Calculated properties

When the band of the O-H stretch of hydrogen-bonded OH bonded to Si (one mode per cell) at the reacting site before the step Ga-O-H* + HfCl4 → Ga-O-HfCl3* + HCl (earlier: GaMe3 binds at O-H and loses Me as CH4, then H2O replaces the grafted group's Me with OH, releasing CH4 (twice)) on α-cristobalite SiO₂(101) with a single-silanol density of 4.9 nm⁻² (1.6 nm² cell) is calculated with GGA-PBEsol (remark: not checked against measurements; another conformer than in r2SCAN+rVV10), the infrared intensity (per cell, field normal to the surface) is 210 km/mol.